Simulation summary

With r²SCAN, we obtain for the (11-20) surface of Rh3Sn4 [R-3m] (10.2 Å film) a surface energy of 1.18 J/m2. With SevenNet-0 (machine-learned potential), we obtain for Ba₂SnBi₂ [Immm] (remark: without LO-TO splitting) a top optical phonon of 79 cm-1. Calculations on Pd₄Cu₅ [I4/mmm] with r²SCAN yield an energy of formation of -0.08 eV/atom. Calculations on Mg₂Pb₃S₃Se₂ [R3̄m] with PBEsol (remark: without LO-TO splitting) yield a top optical phonon of 294 cm-1. With optPBE-vdW, we obtain for a Mo_Hf center (13-fold site) in Hf₆CoGa₂ [P6̄2m] (dopant: Mo, 5.56%) a density of states within about 0.4 eV of the Fermi level of 0.953 states/eV per atom. Calculations on a V_P× center (site 1 of 5) in Ga₃Al₃P₅Sb [P3m1] (calculated in a cell of 36 atoms) with r²SCAN yield a mean outward shift of the defect site's first shell of neighbours of -0.223 Å and a largest shift of a host atom of 0.309 Å. Calculations on PtO2 [Pa-3] with r²SCAN yield a lattice constant a of 4.932 Å, a density of 12.57 g/cm³, a mean distance to the nearest neighbour of 2.016 Å and a shortest distance between two atoms of 2.016 Å. Experimentally, PtO2 (phase not stated) has a density of 10200 kg/m³, or 10.2 g/cm³ (298 K). Calculations on HfPt₂Cu [I4/mmm] with r²SCAN yield a lattice constant a of 3.993 Å, a lattice constant c of 7.752 Å, a density of 16.99 g/cm³, a mean distance to the nearest neighbour of 2.782 Å and a shortest distance between two atoms of 2.782 Å. Calculations on a two-dimensional crystal of MgBi₂Te₄ [R3̄m] (1L nanosheet) with r²SCAN+D3(BJ) yield an ionization energy of 5.38 eV. Calculations on a (112̄0) slab of Zr₃N₂ [R3m] (film thickness 9.6 Å) with PBEsol yield a surface energy of 2.34 J/m2. With r²SCAN, we obtain for Al substituting for Ge in Ti3Ge [I4/mmm] (1 in 9) a substitution energy of 0.56 eV. With HSE06, we obtain for a (112̄0) slab of AlSnO₃ [P3̄1m] (film thickness 5.0 Å) an electron affinity of 3.71 eV. With HSE06, we obtain for the (110) surface of K2NiF6 [Fm-3m] (11.4 Å film) an electron affinity of 5.65 eV. With r²SCAN+D3(BJ), we obtain for ordered Sb₂Te₀.₅Se₂.₅ [Cm] a shear modulus (Hill average) of 20.90 GPa, a Young's modulus (Hill average) of 51.76 GPa, an energy of mixing from Sb2Te3 and Sb2Se3 in the R-3m structure of -2.342 meV/atom and a Poisson's ratio (Hill average) of 0.238. Calculations on Sr₂InAg₄Ga₃ [P4̄m2] with PBEsol yield a density of states within about 0.4 eV of the Fermi level of 0.503 states/eV per atom. With HSEsol, we obtain for the (001) surface of CsAlSe2 [C2/c] (5.5 Å film) a calculated smallest direct gap of 3.458 eV. With HSE06, we obtain for a (111) slab of L12-ordered CoPt₃ (film thickness 8.8 Å) a density of states within about 0.2 eV of the Fermi level of 0.513 states/eV per atom, a spin polarisation near the Fermi level of -13.02 % and a largest spin moment on one atom of 2.537 μB. Calculations on a (0001) slab of Pd₃AuBi₂Sb₆ [R3̄] (film thickness 7.4 Å) with r²SCAN+SOC (remark: doubtful: it includes the strain energy of another functional's geometry) yield a surface energy of 0.81 J/m2. With LDA, we obtain for a Sb_Nb center (site 1 of 2) in Nb₃S₄ [P3̄m1] (1-in-12 replacement) (remark: doubtful: it includes the strain energy of another functional's geometry) a substitution energy of 4.45 eV. With AM05, we obtain for a V_Se× center in Y₂CuSe [P2₁/m] (relative to the pure elements, supercell of 32 atoms) (remark: doubtful: it includes the strain energy of another functional's geometry) a defect formation energy of 4.46 eV. Calculations on a V_Cu× center (site 2 of 2) in AuCu₆In [P6̄m2] (calculated in a cell of 24 atoms) with PBEsol+D3 yield a density of states within about 0.4 eV of the Fermi level of 0.290 states/eV per atom. With r²SCAN, we obtain for a (112̄0) slab of Hf₂NiCu₃Al₂ [P3m1] (film thickness 10.4 Å) a mean distance to the nearest neighbour of 2.504 Å, a distance between the film's outermost nuclei of 8.432 Å and a shortest distance between two atoms of 2.367 Å. Calculations on CdInAsS [R3m] with PET-MAD-S 1.6+D3(BJ) (machine-learned potential) yield a bulk modulus of 59 GPa. With PBEsol, we obtain for a Cd_Nb center (3-fold site) in Ba₅Nb₄O₁₅ [P3̄m1] (1-in-4 replacement) a substitution energy of 11.28 eV.